Simulation summary

* Bi_4 on ML 1T-PtSe2, lowest-energy structure lying parallel to the surface: r2SCAN+rVV10 d_min(Bi-Bi) in the cluster 2.94 Å, distance to the nearest surface Se atom 3.08 Å, cluster charge by Bader (QTAIM) partitioning 0.50 e, m_s of the cluster (Hirshfeld, net) 0.0 μB, cluster–substrate binding energy excluding the relaxation of the detached cluster (positive = bound) 1.15 eV
* Bi_2/CH3–Si(111) (one CH3 on each top-layer Si atom), lowest-energy structure lying parallel to the surface: r2SCAN+rVV10 d_min(Bi-Bi) in the cluster 2.66 Å, distance to the nearest surface H atom 3.36 Å, cluster charge by Bader (QTAIM) partitioning 0.04 e, m_s of the cluster (Hirshfeld, net) 0.0 μB, cluster–substrate binding energy excluding the relaxation of the detached cluster (positive = bound) 0.27 eV